Task: estimate the rev-vdW-DF2 result for the band of the bend of OH bonded to Si (mixed with the Si-O stretch of OH bonded to Si; motion of the slab's own bonds; the higher in wavenumber of 2 such; 4 modes per cell) at the reacting site before the step O-SiMe3* + AlCl3 → O-AlCl2* + SiMe3Cl (earlier: SiMe3(NMe2) binds at O-H and loses NMe2 as HNMe2) on α-cristobalite SiO2(101) with 4.9 single silanols per nm² (1.6 nm² cell) (remark: not checked against measurements).
Answer: IR intensity per cell from the dynamic dipole normal to the surface 31 km/mol